First-principles data

| Crystal | System | Theory | Shortest bond from adsorbate O to surface Rh [Å] | Longest O-C bond length within the adsorbate [Å] | C-H bond length within the adsorbate [Å] | O-H bond length within the adsorbate [Å] |
|---|---|---|---|---|---|---|
| adsorbed HCOOH on Rh(211) with preadsorbed CH2CHCH2 at 2.8 per nm² | 1.07 nm² of surface per periodic cell | rev-vdW-DF2 | 2.17 | 1.31 | 1.10 | 1.03 |